First-principles data

crystal; space group; case; method; remark; result; observed
Ni3N; P6322; C substituting for N, 1 in 6; HSE06; -; density of states within about 0.4 eV of the Fermi level 0.395 states/eV per atom; -
LaCu2F6 (lanthanum copper fluoride); C2/m; (110)-oriented surface, t_film = 7.4 Å; r²SCAN; -; largest spin moment on one atom 0.476 μB; -
Ag2Cu intermetallic; P4/nmm; (100)-oriented surface, t_film = 9.9 Å; EAM (force field); -; surface energy 1.2 J/m²; -
Mn4BeSn7 intermetallic; Imm2; dopants on mutually distant sites; SOGGA; doubtful; net spin moment of the cell 16.9 μB; -
weissbergite (TlSbS2); P-1; (001) surface, 11.2 Å film; PBEsol; -; electron affinity 4.0 eV; -
V2MoIr intermetallic; Fm-3m; Zr-for-vanadium substitution, sublattice concentration 1/16; r²SCAN+SOC; -; substitution energy 0.3 eV; -
PtAuCuIn; I-4m2; Fe substituting for Pt, 1 in 8; LDA; doubtful; net spin moment of the cell 2.329 μB; -
Li2AgInCl6; R3; neutral Li vacancy (site 1 of 2), 30-atom cell; r²SCAN; -; "mean outward shift of the defect site's first shell of neighbours 0.090 Å; largest shift of a host atom 2.132 Å"; -
Ti3InN (titanium indium nitride); R-3m; S-for-N substitution, sublattice concentration 1/7; PBEsol; doubtful; substitution energy 1.8 eV; -
Ti3MoC3 (titanium molybdenum carbide); Cmcm; (001)-oriented surface, t_film = 8.6 Å; r²SCAN; -; work function 4.2 eV; -
ZnTe (zinc telluride); -; Sn-for-Zn substitution, sublattice concentration 1/16; r²SCAN; -; "calculated widest gap near the Fermi level 0.840 eV; calculated gap between filled and empty levels 0.840 eV"; undoped ZnTe (sphalerite, F-43m): band gap 2.2 eV
MgSc2Ni intermetallic; P4/mmm; -; PBEsol; without LO-TO splitting; highest zone-center phonon 247 cm⁻¹; -